First-principles data

## gas-phase reaction NbCl5 → NbCl4 + Cl
optB88-vdW//PBE0-D3(BJ) results
remark: not checked against measurements
reaction enthalpy at 298 K: 316.1 kJ/mol